DFT results

At the DFT-PBEsol level, the (110) surface of Na2HgSe2 (space group I4/mmm) (9.0 Å film) shows an electron affinity of 3.62 eV.

At the HSE03 level, CuSbF6 (space group R-3) shows a maximum spin magnetic moment on a single atom of 0.001 Bohr magnetons.

At the N12 level, monoclinic AlGa$_3$Sc$_2$N$_6$ (space group C2/m, No. 12) shows a computed largest energy gap near the Fermi level of 1.570 eV and a computed HOMO-LUMO gap of 1.570 eV.

According to DFT-r2SCAN, the $\mathrm{As_{O}}$ defect (1-fold site) in alpha-divanadium pentoxide (1 of 20 replaced) (remark: doubtful) has a maximum spin magnetic moment on a single atom of 0.964 Bohr magnetons.

According to MS1, the $\mathrm{Vac_{Al}}^{0}$ defect (next to 10 Al) in triclinic Al$_{11}$RhLa (space group P$\bar{1}$, No. 2) (26-atom cell, chemical potentials of the pure elements) (remark: doubtful: it includes the strain energy of another functional's geometry) has a ΔE$_f$ of 0.05 eV.

According to LAK, a neutral N vacancy (2-fold site) in HPN2 (space group P212121) (32-atom cell, from the pure elements) (remark: doubtful: it includes the strain energy of another functional's geometry) has a ΔE$_f$ of 3.48 eV.

According to vdW-DF3-opt2, Ti5In2Bi (space group I4/mmm) (remark: doubtful: it includes the strain energy of another functional's geometry) has a formation energy per atom of -0.15 eV atom⁻¹.

At the DFT-PBEsol level, the $\mathrm{Vac_{Cr}}^{0}$ defect in cubic NiCr$_4$InSe$_8$ (space group F$\bar{4}$3m, No. 216) (28-atom cell, chemical potentials of the pure elements) (remark: doubtful) shows a ΔE$_f$ of 1.57 eV.

At the DFT-PBEsol level, a neutral W vacancy (site 1 of 2) in W4MoSi10 (space group Immm) (30-atom cell, from the pure elements) shows a ΔE$_f$ of 3.50 eV.

According to DSH, the $\mathrm{Mo_{Te}}$ defect in alpha-tellurium(IV) oxide (space group P4$_1$2$_1$2, No. 92) (Mo doping level: 25%) (remark: doubtful: differences from other cells or methods may come from unequal k-meshes, smearings or other settings) has a maximum spin magnetic moment on a single atom of 1.248 Bohr magnetons.

At the r2SCAN+D3(BJ) level, the (100) face of tetragonal GaAs (gallium monoarsenide) (space group P4$_2$/mnm, No. 136) (10.4-Å-thick slab) shows an electron affinity of 3.95 eV. Experimentally, GaAs (F-43m) has an electron affinity of 4 eV (single crystal, (100) face, photoemission yield spectroscopy).

According to DFT (LDA), tetragonal NbSiSb (space group P4/nmm, No. 129) has an average DOS within approximately ±0.2 eV of the Fermi level of 0.188 states/eV per atom.

According to DFT-PBEsol, LiSnS2 (space group R-3m) has a cell volume per atom of 18.9 Å3/atom.

At the DFT-r2SCAN level, Zr3Ti2NbSn2Pb (space group Amm2) shows an average DOS within approximately ±0.4 eV of the Fermi level of 0.639 states/eV per atom and an energy of mixing ΔE$_{mix}$ (reference states: Zr$_3$Ti$_3$Sn$_2$Pb and Zr$_3$Nb$_3$Sn$_2$Pb, both in space group P$\bar{6}$2m) of -20.98 meV/atom.

At the rVV10 level, rhombohedral MnCa$_2$I$_6$ (space group R$\bar{3}$, No. 148) shows a modulus of rigidity (Hill average) of 8.91 GPa, a VRH Young's modulus of 22.89 GPa, an elastic stiffness coefficient c$_{11}$ of 37.26 GPa, an elastic stiffness coefficient c$_{12}$ of 11.82 GPa, an elastic stiffness coefficient c$_{13}$ of 10.01 GPa and an elastic stiffness coefficient c$_{33}$ of 24.58 GPa.

According to HSE12s, the monoclinic W$_3$Zr$_3$N$_4$(100) surface (space group C2, No. 5) (3.9-Å-thick slab) has an average DOS within approximately ±0.2 eV of the Fermi level of 0.479 states/eV per atom.

At the DFT-HSE06 level, the monoclinic Ca$_6$O$_5$F(010) surface (space group C2/m, No. 12) (15.2-Å-thick slab) shows an average DOS within approximately ±0.2 eV of the Fermi level of 0.091 states/eV per atom.

At the vdW-DF3-opt2 level, tetragonal RhRuHf$_2$ (space group P4/mmm, No. 123) shows a bulk modulus of 200 GPa.

According to DFT (LDA), a neutral C interstitial in U3As4 (space group I-43d) (28-atom cell) has an average DOS within approximately ±0.4 eV of the Fermi level of 2.240 states/eV per atom, a spin polarisation near the Fermi level of 66.92 %, a total magnetic moment per cell of 21.22 Bohr magnetons and a maximum spin magnetic moment on a single atom of 1.653 Bohr magnetons.

At the TM level, the tetragonal TaZrScO$_6$(100) surface (space group P4$_2$nm, No. 102) (9.6-Å-thick slab) shows a computed direct gap E$_g$,dir of 3.670 eV.

According to DFT-r2SCAN, MnIn (space group P4/mmm) (remark: doubtful) has a modulus of rigidity (Hill average) of 35.34 GPa, a VRH Young's modulus of 85.47 GPa, an elastic stiffness coefficient c$_{11}$ of 90.32 GPa, an elastic stiffness coefficient c$_{12}$ of 36.12 GPa, an elastic stiffness coefficient c$_{13}$ of 26.30 GPa and an elastic stiffness coefficient c$_{33}$ of 84.18 GPa.

According to r2SCAN+D3(BJ), the (100) surface of TiRh5 (space group Cmmm) (5.7 Å film) has an electron work function of 4.67 eV.

At the DFT-HSE06 level, the $\mathrm{Vac_{N}}^{0}$ defect (site 2 of 2) in trigonal Al$_4$N$_2$PAs (space group P3m1, No. 156) (32-atom supercell) shows an average DOS within approximately ±0.4 eV of the Fermi level of 0.096 states/eV per atom.

According to DFT-r2SCAN, the tetragonal Au$_4$RhSc$_5$(110) surface (space group P4/mmm, No. 123) (7.0-Å-thick slab) has an average nearest-neighbor distance ⟨d$_{NN}$⟩ of 2.794 Å, a slab thickness between the outermost nuclei of 4.864 Å and a minimum atomic pair distance r$_{min}$ of 2.590 Å.